DFT results

Ge diffusion along the Σ7 (321)[-111] symmetric tilt grain boundary in fcc Au was studied in DFT (r2SCAN) (remark: this method missed its lab check), where its substitutional germanium energy relative to the most stable germanium state there equals 0.00 eV, its E(Ge_Au + V_Au pair) − E(most stable Ge state there) equals 0.26 eV and its Ge interstitial(cy) energy relative to the Ge ground-state configuration there equals 0.38 eV.